DFT results

We ran PBEsol on orthorhombic Al5As3Se3 (space group Pmm2) and found that its mh* (harmonic average over directions) is 0.847 m_e, its Voigt–Reuss–Hill shear modulus is 26.04 GPa, its VRH-averaged elastic modulus E is 66.22 GPa, its ν_VRH is 0.272, its isotropic aggregate VP is 4.685 km s⁻¹ and its vt (polycrystal) is 2.624 km s⁻¹.
When hexagonal Zn3STe2 (space group P63mc) is calculated with LDA (remark: doubtful: the gap is so narrow that the bands may be inverted), the mh* (harmonic average over directions) is 0.212 m_e.
We ran LDA on BaZn2P2 (space group P-3m1) (on the lattice of SrZn2P2) (remark: doubtful: the gap is so narrow that the bands may be inverted) and found that its mh* (harmonic average over directions) is 0.190 m_e.
We ran mBEEF on Cs2PbCl2Br2 (space group I4/mmm) and found that its mh* (harmonic average over directions) is 0.439 m_e.
When monoclinic NiCuGe3O8 (space group Cm) is calculated with PBEsol+U (remark: doubtful), the mh* (harmonic average over directions) is 1.675 m_e.
When monoclinic Zn2LiNaCs2O4 (space group Cm) is calculated with r2SCAN+rVV10 (remark: doubtful), the mh* (harmonic average over directions) is 1.542 m_e.
We ran r2SCAN on monoclinic AlGaB2As3P (space group Pm) and found that its mh* (harmonic average over directions) is 0.218 m_e, its maximum phonon frequency at Γ (simulation cell) is 677.5 1/cm and its enthalpy of mixing ΔH_mix from the Pm end members GaAlB2P4 and GaAlB2As4 is -29.25 meV per atom.
When Y2ScIn3Se6 (space group C2/m) is calculated with HSE06, the mh* (harmonic average over directions) is 0.216 m_e and the enthalpy of mixing ΔH_mix from the R-3m end members ScInSe2 and YInSe2 is 5.271 meV per atom.
When Sn3S3Se2Te (space group R3) is calculated with SCAN+rVV10 (remark: doubtful), the mh* (harmonic average over directions) is 0.703 m_e.
When monoclinic PbCaTeBr2 (space group P2/m) is calculated with rVV10, the mh* (harmonic average over directions) is 0.797 m_e, the Voigt–Reuss–Hill shear modulus is 11.40 GPa, the VRH-averaged elastic modulus E is 29.31 GPa, the maximum phonon frequency at Γ (simulation cell) is 194.4 1/cm, the enthalpy of mixing ΔH_mix from the R-3m end members Pb2TeBr2 and Ca2TeBr2 is -2.134 meV per atom and the ν_VRH is 0.285.
We ran N12 on triclinic Sb3AsNb4O16 (space group P1) (remark: doubtful) and found that its mh* (harmonic average over directions) is 1.578 m_e.
When RbNaZnO2 (space group C2/m) is calculated with r2SCAN (remark: doubtful), the mh* (harmonic average over directions) is 1.202 m_e.
We ran WC on monoclinic Ga2Te2S (space group Cc) and found that its mh* (harmonic average over directions) is 0.392 m_e.
When hexagonal Mg3BaTe4 (space group P63/mmc) is calculated with PBEsol, the mh* (harmonic average over directions) is 0.252 m_e, the Voigt–Reuss–Hill shear modulus is 24.79 GPa, the VRH-averaged elastic modulus E is 62.58 GPa, the elastic constant C11 is 71.81 GPa and the elastic constant C12 is 28.37 GPa.
When rhombohedral ZnMg2Cd2Se5 (space group R3m) is calculated with PBEsol, the mh* (harmonic average over directions) is 0.321 m_e.
We ran HSE06 on trigonal K3HF2 (space group P-3m1) (remark: doubtful) and found that its mh* (harmonic average over directions) is 3.837 m_e.